Task: estimate the PET-OMat-S (machine-learned potential) result for Ge3Si5 [Amm2].
Answer: cell volume per atom 21.5 Å3/atom